Calculated properties

Compound	Symmetry	Functional	States at the Fermi level per eV per atom of its element (Mn 3d)	States at the Fermi level per eV per atom of its element (Al 3p)	States at the Fermi level per eV per atom of its element (Si 3p)	States at the Fermi level per eV per atom of its element (B 2p)
Mn5Al2SiB2	P4/mbm	DFT (r2SCAN)	0.69	0.12	0.061	0.068